First-principles data

H2O adsorbed on α-cristobalite SiO2(101) with 2.4 × 10¹⁴ OSiMe3 and 2.4 × 10¹⁴ OH per cm², intact molecule, surface coverage 0.61 nm^-2 | HSE06-D3//r²SCAN+rVV10 (remark: not checked against measurements; one of several forms of this termination) | adsorbate binding energy E_b (more negative = stronger binding) -0.74 eV
interstitial O in loosely packed, low-density amorphous InGaZnO4 (5.53 g/cm³), charge 0, as a peroxide ion, with O bonded to Zn at 1.96 Å, In at 2.13 Å, and O bonded to In at 2.18 Å, In at 2.24 Å, In at 2.33 Å | DFT (r2SCAN) (remark: a learned potential made the glass) | bond length d(O-O) 1.469 angstrom | highest harmonic frequency from a partial Hessian of the defect atoms only 911 cm⁻¹ | average net Bader charge on that O -0.71 e